Calculated properties

- ZrRuNiIn (space group F-43m): DFT-PBEsol formation energy per atom -0.4 eV/atom
- Cs2AlCl5 (space group I4mm): DFT-PBEsol formation energy per atom -1.9 eV/atom
- c-boron arsenide, -0.8% strain applied along the [110] axis: GFN1-xTB (tight binding) calculated bandgap energy 1.2 eV; vs observed: unstrained BAs (zincblende, F-43m): band gap = 1.82 eV
- Rh₃Cu₆In₂Sn (space group #12): MACE-MPA-0 (machine-learned potential) Hill shear modulus 56.89 GPa, Hill-averaged Young's modulus 150.6 GPa, highest Γ-point phonon frequency of the simulation cell 211.5 cm-1, E_mix (ref. RhCu₂In and RhCu₂Sn, both P4/mmm) -4.973 meV/atom, ν_H 0.324, longitudinal sound speed in the polycrystalline material 4.717 km s⁻¹
- ScInN2 (space group P2/m): DFT (r2SCAN) hole effective mass (harmonic mean over directions) 0.621 m_0
- Mg₄SnSiO₈ (space group #216): SOGGA11 longitudinal sound speed in the polycrystalline material 7.389 km s⁻¹, polycrystalline transverse sound velocity 4.036 km s⁻¹, Debye temperature from elastic constants 608.5 K
- Ag₂HfCl₆ (space group #162): rVV10 (remark: doubtful) hole effective mass (harmonic mean over directions) 1.750 m_0
- CoGeSTe (space group Cm): optB86b-vdW density of states within about 0.2 eV of the Fermi energy 0.524 states/eV per atom
- AcCuF₆ (space group #12): DFT (r2SCAN) formation energy per atom -3.1 eV/atom
- MgCd₂Hg₂Te₅ (space group #119): DFT-PBEsol (remark: without LO-TO splitting) highest optical phonon frequency at Γ 262 cm-1
- CuBC4N4 (space group P-43m), -2.4% biaxial strain in the (111) plane: N12 (remark: without LO-TO splitting) highest optical phonon frequency at Γ 2375 cm-1
- RbPbSbBr₆ (space group #149): DFT (r2SCAN) highest Γ-point phonon frequency of the simulation cell 156.8 cm-1
- SrGaH₅ (space group #4), keeping the BaGaH₅ lattice: DD-RSH-CAM calculated minimum vertical band gap 5.437 eV
- CsRbAu₂Cl₂F₄ (space group #8): PBEsol+D3(BJ) cell volume per atom 23 Å3/atom
- BaAl2Ga2 (space group I4/mmm): rev-vdW-DF2 formation energy per atom -0.4 eV/atom
- ZnCdTe₂ (space group #26): PET-OMAD-S (machine-learned potential) cell volume per atom 31 Å3/atom
- La₂AlSi (space group #38): DFT (r2SCAN) formation energy per atom -0.7 eV/atom
- TiNbSe₄ (space group #10), (001)-plane biaxial strain: -1%: HSE06+D3(BJ) density of states within about 0.2 eV of the Fermi energy 0.355 states/eV per atom, E(ε) − E(0) 2.177 meV/atom, average in-plane stress (tensile positive) -1.716 GPa
- La₂TaNb₃Ru₆ (space group #107): HSE03 (remark: doubtful: the cell and its end members may not have kept one structure) E_mix (ref. LaNb₂Ru₃ and LaTa₂Ru₃, both P4/mmm) -2.350 meV/atom
- HfPdGe₂ (space group #123): DFT (r2SCAN) wavenumber of the lowest-lying optical phonon at the Brillouin zone centre (negative if imaginary) 55.31 cm-1
- Nb2Ge (space group P4/nmm): HSE12s cell volume per atom 17 Å3/atom
- Ta₃In (space group #123), +0.8% strain applied along the [001] axis: PET-OMAD-S (machine-learned potential) E(ε) − E(0) 0.520 meV/atom, uniaxial stress σ (positive in tension) 1.119 GPa
- Sc₂InYN₄ (space group #65): DFT-PBEsol Hill shear modulus 119.0 GPa, Hill-averaged Young's modulus 295.7 GPa, ν_H 0.242, longitudinal sound speed in the polycrystalline material 7.712 km s⁻¹, polycrystalline transverse sound velocity 4.496 km s⁻¹
- Mg₄RhAu (space group #123): SCAN+rVV10 density of states within about 0.2 eV of the Fermi energy 0.256 states/eV per atom